r²SCAN+rVV10 gives CClF3 (Cmc2_1) a calculated bandgap energy of 7.1 eV.

HSE06 hybrid DFT gives AcGeRuO6 (P-31c) a calculated bandgap energy of 2.5 eV.

GW (G₀W₀@r²SCAN) gives Sc2WO6 (P4_2/mnm) a calculated bandgap energy of 4.2 eV.

r2SCAN meta-GGA gives La2CoRh (Amm2) a calculated bandgap energy of 0.0 eV.

r2SCAN meta-GGA gives YMg4Al2 (Cmmm) a calculated bandgap energy of 0.0 eV.

HSE06 hybrid DFT predicts that Fr4FeSbCl12 (P4/mmm) has a calculated bandgap energy of 1.8 eV.

HSE06 hybrid DFT predicts that PbCrPaO6 (P312) has a calculated bandgap energy of 2.9 eV.

HSE06 hybrid DFT gives C11H11CuNO7 (P-1) a calculated bandgap energy of 3.4 eV.

HSE06 hybrid DFT predicts that ordered NaAlSe1.5S0.5 (C2) has a calculated bandgap energy of 3.9 eV.

r²SCAN+U gives Co15O28 (P-1) a calculated bandgap energy of 1.1 eV.

HSE06 hybrid DFT predicts that BaMg2Bi2 (P-3m1) has a calculated bandgap energy of 1.1 eV.

r2SCAN meta-GGA gives WPd6Pt (Amm2) a calculated bandgap energy of 0.0 eV.

r²SCAN+rVV10 predicts that Sn7Te10 (R-3m) has a calculated bandgap energy of 0.0 eV.

HSE06 hybrid DFT gives CaYAgGe (F-43m) a calculated bandgap energy of 0.0 eV.

HSE06 hybrid DFT predicts that C18H24N6O6S2 (P-1) has a calculated bandgap energy of 3.8 eV.

HSE06 hybrid DFT predicts that VP2O7 (P-1) has a calculated bandgap energy of 2.9 eV.